According to r²SCAN, K$_2$UOs$_3$O$_{12}$ [C2] has a mean Bader basin volume (K) of 23.5 Å³, a mean Bader basin volume (U) of 14.4 Å³, a mean Bader basin volume (Os) of 10.4 Å³ and a mean Bader basin volume (O) of 14.9 Å³. At the r²SCAN level, Ra [Im-3m] shows a mean Bader basin volume (Ra) of 72.7 Å³. At the r²SCAN level, La$_2$ScIr$_4$As$_3$ [P$\bar{4}$m2] shows a mean Bader basin volume (La) of 20.2 Å³, a mean Bader basin volume (Sc) of 10.6 Å³, a mean Bader basin volume (Ir) of 21.8 Å³ and a mean Bader basin volume (As) of 17.4 Å³. According to r²SCAN, HfAu4Al2 [R-3m] has a mean Bader basin volume (Hf) of 13.6 Å³, a mean Bader basin volume (Au) of 25.0 Å³ and a mean Bader basin volume (Al) of 6.8 Å³. At the r²SCAN level, Ag$_2$AuZnGa [P2$_1$/m] shows a mean Bader basin volume (Ag) of 17.1 Å³, a mean Bader basin volume (Au) of 20.4 Å³, a mean Bader basin volume (Zn) of 13.1 Å³ and a mean Bader basin volume (Ga) of 14.4 Å³. At the r2SCAN+rVV10 level, Sb2CNH3F14 [P21/m] shows a mean Bader basin volume (Sb) of 8.3 Å³, a mean Bader basin volume (C) of 2.1 Å³, a mean Bader basin volume (N) of 11.2 Å³, a mean Bader basin volume (H) of 2.3 Å³ and a mean Bader basin volume (F) of 15.4 Å³. At the r²SCAN level, VCrPd$_6$ [P4/mmm] shows a mean Bader basin volume (V) of 10.1 Å³, a mean Bader basin volume (Cr) of 10.9 Å³ and a mean Bader basin volume (Pd) of 16.1 Å³. According to r2SCAN+rVV10, CsAg$_2$ZrCl$_8$ [P$\bar{1}$] has a mean Bader basin volume (Cs) of 36.4 Å³, a mean Bader basin volume (Ag) of 21.0 Å³, a mean Bader basin volume (Zr) of 11.7 Å³ and a mean Bader basin volume (Cl) of 29.2 Å³.